Calculated properties

## Ga-Zn-O in the amorphous phase (Ga:Zn at. ratio 1:2), O atom (bonded to 2 Ga and 1 Zn; 3.35 Å from the defect) at an O vacancy (charge 0; the missing O was bonded to 1 Ga and 2 Zn; nearest metals Ga at 1.5 Å, Zn at 1.6 Å, Zn at 2.0 Å, Ga at 3.1 Å and Zn at 3.6 Å)
r2SCAN meta-GGA results
remark: not checked against measurements; a learned potential made the glass; with the core hole its sign may differ
initial-state oxygen 1s core-electron binding energy minus its mean value in the film without defects: 0.24 eV
defect-induced initial-state shift in the O 1s binding energy of the same atom: 0.02 eV

## amorphous In-Ga-Zn-O (In:Ga:Zn = 4:2:3), In atom (bonded to 6 O; to 5 O without the defect; 3.93 Å from the defect) at interstitial H (charge -1; as H on metal; nearest metals In at 1.9 Å, Ga at 2.0 Å, Ga at 2.1 Å, Ga at 2.8 Å and Zn at 3.4 Å)
LAK on r2SCAN geometries results
remark: such values missed their lab check, which had only other elements; a learned potential made the glass; usually not the lowest form at this charge
QCC C_Q for In-115: 243 MHz

## amorphous InGaZnO4 (cooled at 3 K/ps), H atom (neighbours Zn at 1.72 Å (which has 4 O), In at 1.96 Å (5 O); nearest O at 2.58 and 2.58 Å) at an O vacancy holding one H (charge +1; as H on metal; the missing O was bonded to 2 Ga and 1 Zn; nearest metals Ga at 1.8 Å, Ga at 2.0 Å, Zn at 2.7 Å, Zn at 2.9 Å and Zn at 3.2 Å)
LAK on r2SCAN geometries results
remark: such values missed their lab check, which had only other elements; a learned potential made the glass
²H NMR quadrupolar coupling parameter C_Q: 0.037 MHz
asymmetry parameter η of the electric field gradient tensor: 0.62

## atomic S adsorbed on α-quartz SiO2(0001) with 9.7 geminal silanols per nm², coverage 0.70 per nm²
r2SCAN+rVV10 results
remark: at best metastable, as a reacted form is lower in r2SCAN+rVV10
net atoms-in-molecules (Bader) charge on the adsorbate: -0.12 e
vacuum level shift upon adsorption: 0.37 eV
adsorbate magnetic moment, Hirshfeld spin analysis, magnitude: 0.00 μB

## CH2CC adsorbed on Ni-terminated δ-Ni2Si(100) (axes b < a < c)
RPBE//rev-vdW-DF2 results
remark: the same calculation in rev-vdW-DF2 missed its lab check
energy of formation from CH₄(g) and H₂(g): 5.26 eV

## the reaction Ir(cod)* → Ir(cyclo[CCH2CH2CHCHCH2CH2CH])* + H* on Ir(211), cod: 1,5-cyclooctadiene
optB88-vdW//rev-vdW-DF2 results
remark: this method puts whole depositions too far uphill
surface reaction energy ΔE, each adsorbate in its own cell: -0.53 eV

## gas-phase reaction NI2 → NI + I
a collision-limit estimate on CCSD(T)//PBE0-D3(BJ) results
remark: not checked against measurements
log10 of the upper-bound first-order rate constant (s⁻¹) in the high-pressure limit at 200 °C: 1.9
log10 of the upper-bound first-order rate constant (s⁻¹) in the high-pressure limit at 300 °C: 4.3
log10 of the upper-bound first-order rate constant (s⁻¹) in the high-pressure limit at 400 °C: 6.0

## reaction Rh(C2H4)2(acac)* + O* → Rh(CH3C(O)CHC(CH2)O)(C2H4)2* + OH* on Rh(111), acac: acetylacetonate
rev-vdW-DF2 results
remark: this method missed its lab check
activation energy Ea (reference: reactants adsorbed separately): 1.06 eV

## gas-phase reaction CHF3 → CF2 + HF
CCSD(T)//PBE0-D3(BJ) results
remark: the same calculation in ωB97M-V missed its lab check on main-group barriers
Eyring activation enthalpy at 298 K (single step): 306.1 kJ mol⁻¹

## β-Si3N4(0001) with 6.0 NH2 and 6.0 NH per nm², reaction N-SiH2I* + NH2 → N-SiHI* + NH3 (hydrogen abstraction by a radical; following N-H* + SiH2I2 → N-SiH2I* + HI; the grafted Si is bonded to one NH of the surface), 1.50 nm² cell
rev-vdW-DF2//r2SCAN+rVV10 results
remark: not checked against measurements
E_act (adsorbed reactants → TS): -0.03 eV
transition-state energy relative to the separated reactants: -0.28 eV
E(TS) − E(adsorbed products): 1.11 eV
overall ΔE‡ including the desorption step (greatest rise from any state to any that follows it): 0.29 eV

## hydrolysis of Ge(SiH₃)(OH)₂–SiH₃ (a cluster mimicking SiGe) at the Ge–Si bond promoted by NH₃(aq), 3 further explicit waters, etchant at 1 mol/L, associative path
ωB97M-V/C-PCM//B3LYP-D4 results
remark: this method missed its lab check
complexation free energy at 25 °C (reactant complex minus separated reactants): 16.3 kJ mol⁻¹
G_rel of the 1st intermediate (adduct, T = 25 °C, referenced to separated reactants): 49.7 kJ mol⁻¹
Gibbs free energy of the second intermediate (bond cleaved, new group on the central atom) relative to the separated reactants at 25 °C: 105.3 kJ mol⁻¹
relative Gibbs energy of the third transition state (hydrogen transfer, 25 °C, separated reactants = 0): 110.4 kJ mol⁻¹
product-complex free energy at 25 °C, referenced to the free reactants: -12.9 kJ mol⁻¹

## formation of the HfH₂(SH)⁺/H⁻ ion pair in electron collisions with free HfH₃(SH) molecules
B2GP-PLYP-D3(BJ)//ωB97X-D3(BJ) results
remark: not checked against measurements
thermodynamic energy threshold E_thr at 0 K: 9.88 eV

## surface reaction CH₂C(C)C_ads → CH₂CC_ads + C_ads over Ru(0001)
optB88-vdW//rev-vdW-DF2 results
remark: not checked against measurements
surface reaction energy ΔE, each adsorbate in its own cell: -0.68 eV

## GaAs in F-43m, Zr on Ga's site at the intrinsic stacking fault on (111), charge +1, relative to its site in the bulk on the polar fault's lower-energy side
PBEsol on rescaled r2SCAN geometries (VASP) results
remark: not checked against measurements; uncertain by about 0.005 eV from the potential step across the fault
E_seg (hexagonal stacking, 0.4 Å from the fault midplane toward the cation face): -0.177 eV
relative defect energy ΔE at a hexagonal (h) site 2.9 Å from the fault mid-plane towards the anion-polar face: -0.109 eV

## gas-phase abstraction Rh(acac)(cod) + H → Rh(CH3C(O)CHC(CH2)O)(cod) + H2, acac: acetylacetonate, cod: 1,5-cyclooctadiene
PW6B95-D3(BJ)//ωB97X-D3(BJ) results
remark: the same calculation in ωB97M-V missed its lab check on activation energies
H(TS) − H(separated reactants) at 298 K on the doublet (S = 1/2) surface: 18.3 kJ mol⁻¹

## Ge in Fd-3m, Sb on Ge's site at the 90° Shockley partial, Burgers vector 1/6⟨112⟩, line along ⟨110⟩, glide plane (111), core structure: glide set, with the double-period reconstruction, one defect per 16.1 Å of line
r2SCAN meta-GGA results
dNN(Sb) at the dislocation core, q = +1: 2.61 Å
q_Löwdin(Sb) at the dislocation core, defect charge q = +1: 0.31 e
distance r from the core center, most stable site, charge state +1: 3.1 Å
excess Voronoi cell volume in the defect-free core at its preferred segregation site (charge state +1): 3.1 %

## cleavage of hydrogen from surface-bound CH₃NHCH₂, with CH₃NHCH and H both staying adsorbed, on CoSi₂(111) terminated by silicon
r2SCAN+rVV10//rev-vdW-DF2 results
remark: not checked against measurements
surface reaction energy ΔE, each adsorbate in its own cell: 0.10 eV

## aqueous Si–N bond cleavage by HF₂⁻ at a SiF-NH corner site of the Si₄(NH)₆ cage model of silicon nitride (other corners H-terminated), 3 further explicit waters, etchant at 1 mol/L, associative path
r2SCAN-D4/SMD//B3LYP-D4 results
remark: this method missed its lab check; the change with temperature is unreliable; ωB97M-V's Si-N barriers are far below those from measured etch rates
log10 of the Eyring rate constant per bond (s⁻¹) at 80 °C and 1 M etchant: 6.9

## clean Mo(110) surface, reaction [C4H9S]* + MoO2(acac)2 → acac* + [C4H9S]MoO2(acac) (MoO2(acac)2 = bis(acetylacetonato)dioxomolybdenum) at a full inhibitor layer of butanethiol (bound by BuSH → C4H9S* + ½ H2; 5.9 per nm²), less one molecule per cell,, 1.54 nm² cell
optB88-vdW//r2SCAN+rVV10 results
remark: not checked against measurements; the separated products may be too high
ΔE_rxn (separated reactants → separated products): 1.29 eV

## amorphous HfO₂ with 6.7 OH per 100 Å² of surface, reaction O-[C3H9Si]* + HfI4 → O-HfI3* + [C3H9Si]I at a full inhibitor layer of (dimethylamino)trimethylsilane (bound by SiMe3(NMe2) + H* → SiC3H9* + C2H7N; 2.5 per nm²), 1.19 nm² cell, gas at 10 Pa
transition-state theory on ωB97M-V//r2SCAN+rVV10 results
remark: not checked against measurements; from a constrained structure, not a true saddle; one patch of a glass that a learned potential made; with estimated vibrations
Arrhenius activation energy at 250 °C, relative to the adsorbed state: 0.95 eV
log10 of the forward rate constant from the adsorbed state (s⁻¹) at 250 °C: 4.0
decadic logarithm of the reaction probability per incident molecule at 250 °C: -0.8

## an O vacancy near the interface of orthorhombic Hf0.5Zr0.5O2(100) on amorphous SiO2, 0.6 Å into the amorphous SiO2 from interface 1, at a site bonded to 1 Hf + 1 Si
r2SCAN meta-GGA results
remark: one site in one model; includes a wider rearrangement of the stack; not converged with the cell's size; the same calculation in HSE06 missed its lab check
Fermi energy, from the orthorhombic Hf₀.₅Zr₀.₅O₂ VBM, at which charge states +2 and 0 are equally stable: 3.35 eV

## activated complex of the insertion TiCl₄(g) + SiCl₂(g) → Ti(SiCl₃)Cl₃(g), singlet path
ωB97X-D3(BJ) results
Ti···Cl separation in the bond undergoing cleavage: 2.18 Å
Mayer bond order of the breaking Ti–Cl bond: 1.10
forming Ti–Si bond length: 4.00 Å
Mayer bond order of the forming Ti-Si bond: 0.00
forming Si–Cl bond length: 3.09 Å
Mayer bond order of the forming Si-Cl bond: 0.10

## bare W(110), tetrakis(tert-butoxo)hafnium adsorbed on a full inhibitor layer of (dimethylamino)trimethylsilane (bound by SiMe3(NMe2) → SiC5H14N* + ½ H2; 2.0 per nm²), 1.48 nm² cell
rev-vdW-DF2//r2SCAN+rVV10 results
remark: not checked against measurements
adsorption energy of the intact molecule, negative when bound: -0.64 eV

## Ga₂O₃ in the amorphous phase, Ga atom (bonded to 4 O at 1.85 to 1.87 Å), defect-free, quenched sample 2
r2SCAN with semicore states results
remark: such values missed their lab check; a learned potential made the glass
⁷¹Ga quadrupole coupling C_Q (eQV_zz/h): 11.0 MHz